Simulation summary

Crystal	Symmetry	Method	net magnetization [μB/atom]
tetragonal lithium scandium oxide (LiScO2)	I41/amd, #141	r2SCAN	0.00